Computed values

When YMnFeSi2 (C2) is calculated with optPBE-vdW, the magnetization M is 0.48 μB per atom. We ran PBEsol+U on orthorhombic Cu4P2O9 (Pnma) (with the lattice vectors of Ni4P2O9) and found that its magnetization M is 0.27 μB per atom.